## RbAg2SbS4 in P3221
vdW-DF2 results
formation energy: -0.49 eV per atom

## α-Dy2S3
GGA-PBEsol results
formation energy: -2.16 eV per atom